Computed values

| Formula | Case | Theory | Remark | ¹⁷O quadrupolar coupling constant C_Q [MHz] | Asymmetry parameter η of the electric field gradient tensor |
|---|---|---|---|---|---|
| amorphous InGaZnO4 of low density (4.75 g/cm³) | O atom (bonded to 1 In, 1 Ga and 1 Zn; 3.54 Å from the defect) at interstitial H (charge -1; as a hydroxyl; nearest metals Ga at 2.3 Å, In at 2.6 Å, Zn at 3.0 Å, Ga at 3.1 Å and In at 3.1 Å) | r2SCAN meta-GGA | such values missed their lab check; a learned potential made the glass; metals trap two of the electrons, and in HSE06 such forms are almost never as stable as charge +1 | 4.79 | 0.56 |